GaAlAs<sub>2</sub> (P-4m2) at a substitutional Te doping level of 1.4×10²¹/cm³ (6.25% of As positions), neutral dopants arranged periodically in an ordered alloy, fixed undoped r2SCAN cell, without spin-orbit interaction by DFT (r2SCAN) (remark: not checked against measurements; the sampled k-points may miss some valleys) => Fermi level position with respect to the conduction band edge (E<sub>F</sub> − E<sub>c</sub>) 0.539 eV
bulk BP (F-43m) in which C substitutes for 6.25% of the B (N_C = 2.7×10²¹ cm⁻³), neutral dopants in a periodic supercell, undoped r2SCAN lattice parameters, without SOC by DFT (r2SCAN) (remark: not checked against measurements) => E<sub>F</sub> relative to the CB edge (undoped host, rigid bands, equal number of added electrons) 0.468 eV, g(E<sub>F</sub>) of the undoped host in the rigid-band model at equal electron concentration 9.4e+21 per eV per cm³
orthorhombic Pmc2₁ MgZnO<sub>2</sub> with Hf at 1.3×10²¹ cm⁻³ on 6.25% of Mg sites, neutral dopants arranged periodically in an ordered alloy, fixed undoped r2SCAN cell, without spin-orbit interaction by HSE06 on r²SCAN geometries (remark: not checked against measurements) => E<sub>F</sub> − E<sub>C</sub> (undoped host with the same number of electrons in jellium) 1.690 eV
GaSb (F-43m) with Sn on 6.25% of the Ga sites (1.1×10²¹ cm⁻³), periodic array of neutral dopants, at the undoped r2SCAN+rVV10 lattice, no spin-orbit coupling by TASK on r²SCAN geometries (remark: not checked against measurements; the sampled k-points may miss some valleys) => E<sub>F</sub> − E<sub>C</sub> (undoped host with the same number of electrons in jellium) 0.682 eV
α-Ga<sub>2</sub>O<sub>3</sub> (R-3c) doped with Cl on 4.17% of the O sites (2.6×10²¹ cm⁻³), neutral dopants in a periodic supercell, undoped r2SCAN lattice parameters, without SOC by LAK on r²SCAN geometries (remark: not checked against measurements) => E<sub>F</sub> − E<sub>C</sub> (undoped host with the same number of electrons in jellium) 1.792 eV
rutile GeO2 (P42/mnm) with Sb on 2.08% of the Ge sites (7.5×10²⁰ cm⁻³), periodic array of neutral dopants, at the undoped r2SCAN lattice, no spin-orbit coupling by LAK on r²SCAN geometries (remark: not checked against measurements) => Fermi level position with respect to the conduction band edge (E<sub>F</sub> − E<sub>c</sub>) 0.853 eV
InGaZnO4 (R3m) with Ti on 25% of the Zn sites (3.1×10²¹ cm⁻³), crystal with Ga and Zn in separate layers, periodic array of neutral dopants, at the undoped r2SCAN lattice, site symmetry m, no spin-orbit coupling by DFT (r2SCAN) (remark: not checked against measurements; another form is close in energy, and other methods may prefer it) => E<sub>F</sub> relative to the CB edge (undoped host, rigid bands, equal number of added electrons) 1.979 eV, g(E<sub>F</sub>) of the undoped host in the rigid-band model at equal electron concentration 3.4e+21 per eV per cm³
AlAs (F-43m) with Si on 1.56% of the Al sites (3.4×10²⁰ cm⁻³), periodic array of neutral dopants, at the undoped r2SCAN lattice, no spin-orbit coupling by DFT (r2SCAN) (remark: not checked against measurements) => Fermi level position with respect to the conduction band edge (E<sub>F</sub> − E<sub>c</sub>) 0.198 eV